Computed values

- BiAg$_3$Se$_4$ (C2/m): DFT (r2SCAN) mass per unit volume 7.57 g/cm³, energy relative to competing phases 28 meV/atom, cohesive energy 2.81 eV per atom, DOS at E$_F$ 0.36 per eV per atom